MgCd3Zn2Se6 (Cm), -0.5% biaxial strain in the (001) plane | PBEsol | volume 25.8 Å³/atom